Calculations on Y₃AsS₃ [Pm-3m] with r²SCAN yield a magnetic moment of 0.00 μB/atom.
Calculations on ordered ZnTe₀.₈Se₀.₂ [P2₁] with r²SCAN yield a bulk modulus B of 52 GPa.
With r²SCAN, we obtain for a (11-24) slab of YCoSi₂ [P6₃/mmc] (no spin) a vacuum work function of 3.97 eV.
With r2SCAN+rVV10, we obtain for In4SbAs3 [P-43m] a shear modulus of 26 GPa and a Young modulus of 68 GPa.
Calculations on Ca₇Cd₄Sb₄Te₅ [R-3m] with G0W0@r2SCAN (with r2SCAN's spin-orbit coupling added) yield a calculated smallest direct gap from G0W0 with spin-orbit coupling of 1.36 eV and a calculated G0W0+SOC direct–fundamental gap difference of 0.00 eV.
Calculations on Rb₄MgW₂O₆F₆ [R-3m] with r²SCAN yield a mass per unit volume of 5.47 g/cm³, a decomposition energy ΔEd (compound minus competing phases) of 25 meV atom⁻¹ and a cohesive energy (E_coh) of 5.12 eV per atom.
Calculations on Sc₂(CN₂)₃ [R-3c] with G0W0@r2SCAN yield a calculated G₀W₀ quasiparticle band gap of 5.58 eV.
With r2SCAN+rVV10, we obtain for scheelite-type CaZnF₄ a calculated energy band gap of 6.03 eV.
Calculations on the (102) surface of CaPdAl6 [P4/mmm] with r²SCAN yield a vacuum work function of 4.30 eV.
With r²SCAN, we obtain for Hf₄Ta₂TlB₈Bi [C2/c] an atomic volume of 13.5 Å^3/atom.
With r²SCAN, we obtain for Pt₅SnP [P4/mmm] a shear modulus of 41 GPa and a Young modulus of 117 GPa.
With PET-MAD corrected by r2SCAN, by classical dynamics, we obtain for AgNb₂Se₄ [Cm] an Arrhenius barrier E_act for Ag diffusion in the ideal crystal, by MD with a DFT-corrected force field of 0.12 eV and a log₁₀ D*_Ag (600 K, perfect crystal, value or upper limit) of -4.45 log₁₀ of cm²/s.